First-principles data

Compound  Space group  System  Theory  Distance between Te and its closest neighboring atom at the core, charge +1 [Å]  Löwdin Q(Te), core site, charge state +1 [e]  Distance of the lowest-energy site from the dislocation core centre, charge state +1 [Å]  Excess Voronoi volume of its most stable site in the clean dislocation core, for charge state +1 [%]
GaAs  F-43m  Te on As's site at the Ga core of the 90° Shockley partial, Burgers vector 1/6⟨112⟩, line along ⟨110⟩, glide plane (111), core structure: glide set, with the double-period reconstruction, one defect per 16.0 Å of line  DFT (r2SCAN)  2.66  0.27  0.9  2.2